{"compound": "wurtzite ZnO", "space_group": "P63mc", "system": "(10-10) surface, 11.4 Å film", "method": "DFT-PBEsol", "remark": "doubtful: it includes the strain energy of another functional's geometry", "surface energy γ [J/m²]": 1.2}
{"compound": "GaO4P", "space_group": "I-4, tetragonal", "system": "(100) surface plane, 7.4 Å film", "method": "DFT-PBEsol", "VBM depth below vacuum [eV]": 8.6}